Computed values

We ran HISS on a (10-10) film of TaW6 (parent-cubic {541} orientation, thickness of about 10 Å, with replacement of the outermost tungsten by niobium) and found that its calculated E_gap is 0.0 eV.

We ran DFT-HSE06 on a sheet of SrO4Cl2 and found that its calculated max. energy gap near E_F is 4.733 eV and its calculated highest occupied to lowest unoccupied eigenvalue gap is 4.733 eV.

We ran MACE-MPA-0 (machine-learned potential) on Mg2CdZnO4 (I-42m) and found that its bulk modulus K is 102 GPa.

We ran DFT (LDA) on neutral antisite Ni on the Pd sublattice in PdNi7 (Fm-3m) (cell size N_atoms = 32) (remark: doubtful) and found that its total magnetic moment per cell is 18.41 μ_B.

We ran DFT (LDA) on In2AlTe4 (I-42m) and found that its D(E) averaged from about 0.2 eV below to about 0.2 eV above E_F is 0.321 states/eV per atom.

We ran r2SCAN+D3(BJ) on MgSc2Au2(1 0 0) surface (P4/mbm) (thickness t = 11.5 Å) and found that its calculated E_gap is 0.0 eV.

When neutral antisite Ni on the Pt sublattice in PtNi3 (Cmmm) (32-atom supercell, Ni-rich conditions) is calculated with r2SCAN+rVV10 (remark: doubtful: it includes the strain energy of another functional's geometry), the defect formation enthalpy ΔH_f is 0.2 eV.

When substitutional In on the Si site in Mo4C3Si (Pmm2) (substituted fraction x = 1/4) is calculated with PET-OMat-S (machine-learned potential), the energy of substitution is 4.3 eV.